First-principles data

hybrid DFT (HSE06) predicts that a Mo dopant on a Nb site (Mo(Nb)) in orthorhombic NbVO5 (Pmn2_1) (25% Mo) (remark: doubtful: differences from other cells or methods may come from unequal k-meshes, smearings or other settings) has a maximum site-projected spin moment of 0.736 μB.